crystal & space group & functional & average distance d$_{avg}$ from Au to the 8 nearest atoms [angstrom] \\
\hline
Ca2AgAu5Ga4 & Immm & r²SCAN & 2.809 \\